Formula & Space group & Functional & Remark & Excess enthalpy over a mechanical mixture of Pm Zn3AsClI2 and Pm Mg3AsClI2 [meV/atom] \\
\hline
MgZn2AsClI2 & Pm & LDA & doubtful: it includes the strain energy of another functional's geometry & -39.74 \\